Computed values

Formula; Symmetry; System; Theory; Remark; Result; lab value
ZnSnCTe; R3m; -; MACE-MPA-0 (machine-learned potential); -; lowest optical phonon frequency at Γ (imaginary shown as negative) 48.49 1/cm; -
Ta3NbN4; Cmm2; neutral Nb-on-Ta antisite (Nb_Ta) (site 1 of 2), 32-atom supercell, elemental reference states; DFT-PBE; -; ΔEf 0.0 eV; -
WMo2 (100) surface; Fmmm; 4.7-Å-thick slab; DFT-PBE; doubtful: it includes the strain energy of another functional's geometry; surface energy σ 3.6 J/m2; -
ZnGeN2 (zinc germanium nitride); R3m; (11-20) face, 6.4-Å-thick slab; r²SCANh; -; computed Eg^dir 1.582 eV; bulk ZnGeN2 (orthorhombic, Pna21): band gap = 3.3 eV (direct)
SnGeO4 (110) surface; I41md; 7.0-Å-thick slab; HSE06@PBE; -; EA 6.1 eV; -
Al4Co3Ru; Im-3m; -; PET-MAD-S 1.6 (machine-learned potential); -; Debye temperature from elastic constants 657.9 K; -
WMoSe2Te2; P3m1; -; HSEsol; -; "computed widest gap in the density of states around EF 0.953 eV; computed energy of the lowest unoccupied state relative to the highest occupied state 0.953 eV"; -
Mg3Zn2O5 (010) surface; Immm; 4.2-Å-thick slab; DFT (LDA); -; computed VBM–CBM gap 2.2 eV; -
RbO; Immm; (010) surface, 11.9 Å film; HSE06@PBE; -; computed VBM–CBM gap 2.7 eV; -
ScOs2; P63/mmc; Hf substituting for Sc, 1 in 12; DFT-PBEsol; -; N(E) within ~0.4 eV of EF 0.900 states/eV per atom; -
MAX-phase Ti2AlN; -; neutral Ti vacancy (V_Ti), cell size N_atoms = 32; DFT-r2SCAN; -; N(E) within ~0.4 eV of EF 0.413 states/eV per atom; -
IrNiGe2 (100) surface; Pmn21; 3.6-Å-thick slab; DFT-PBEsol; -; N(E) within ~0.4 eV of EF 0.707 states/eV per atom; -
GeSiN2O (010) surface; Cm; 6.0-Å-thick slab; r²SCAN+rVV10; -; EA 4.4 eV; -
Zr2AlN; P63/mmc; -; DFT-PBE; -; N(E) within ~0.4 eV of EF 0.381 states/eV per atom; -
W2Mo3S3Se7; Cm; As substitutional on S (As_S) (site 3 of 3), sublattice concentration 1/6; r²SCAN+D3(BJ); -; "lattice constant a 12.75 Å; cell parameter along the b axis 3.287 Å; lattice parameter c 14.74 Å; average of the 3 shortest interatomic distances from the doping site 2.530 Å; volume change per atom -0.654 %"; -
Ge5Sn; P2/m; neutral Ge vacancy (V_Ge) (site 1 of 5), cell size N_atoms = 24; DFT-PBEsol; -; N(E) within ~0.4 eV of EF 0.242 states/eV per atom; -
ZrTiSi2; Pmc21; Nb substitutional on Zr (Nb_Zr) (site 2 of 2), 12.5% Nb doping; DFT-PBEsol; -; N(E) within ~0.4 eV of EF 0.380 states/eV per atom; -
B20 rhodium silicide; P213; Sb substitutional on Si (Sb_Si), sublattice concentration 1/16; DFT (LDA); doubtful: it includes the strain energy of another functional's geometry; ΔE_sub 2.0 eV; -
ThOS (thorium oxysulfide); P4/nmm; neutral O vacancy (V_O), 24-atom supercell, elemental reference states; DFT-PBEsol; -; ΔEf 5.9 eV; -
Sn3PbTe4; Pm-3m; -; SevenNet-l3i5 (machine-learned potential); -; Debye temperature from elastic constants 186.4 K; -
rutile germanium dioxide (100) surface; -; 4.4-Å-thick slab; HSE06@PBE; -; E_vac − E_VBM 10.0 eV; -
CuPt-ordered GaAlAs2 (11-20) surface; -; 6.0-Å-thick slab; HSE06@PBE; -; computed VBM–CBM gap 0.9 eV; -
GaAlP2 (100) surface; P-4m2; 9.7-Å-thick slab; DFT-PBE; -; EA 4.5 eV; -
Sb4SeTe5; C2/m; atomically thin sheet, 2-layer; LAK; -; computed VBM–CBM gap 0.6 eV; -
Hf2TiC3 (10-10) surface; P-3m1; 11.1-Å-thick slab; DFT-r2SCAN; -; "average nearest-neighbor distance 2.144 Å; film thickness measured between the outermost atomic centers 9.879 Å; shortest interatomic contact 2.029 Å"; -
orthorhombic ditungsten carbide; -; neutral C interstitial (C_i), cell size N_atoms = 24; DFT-r2SCAN; -; N(E) within ~0.4 eV of EF 0.468 states/eV per atom; -
tetragonal double perovskite Sr2GaSbO6; -; neutral O vacancy (V_O) (4-fold site), 40-atom supercell, elemental reference states; MACE-MPA-0 (machine-learned potential); -; ΔEf 3.5 eV; -
InGa4P5 (100) surface; Imm2; 7.9-Å-thick slab; HSE06@PBE; -; computed VBM–CBM gap 2.0 eV; -
In2GaN3; P3m1; Sn substitutional on Ga (Sn_Ga) (site 1 of 2), sublattice concentration 1/6; PET-OMat-S+D3(BJ) (machine-learned potential); -; ΔE_sub 1.0 eV; -
NbC; P63/mmc; (10-10) surface, 10.7 Å film; MACE-MPA-0 (machine-learned potential); -; surface energy σ 2.3 J/m2; NbC (Fm-3m): mean surface energy = 2.35 J/m²
InGaPSb (11-20) surface; R3m; 8.6-Å-thick slab; DFT-PBEsol; -; EA 3.8 eV; -
GaAl4Sb5; R3m; -; DFT (LDA); -; hole effective mass (harmonic mean over directions) 0.123 mₑ; -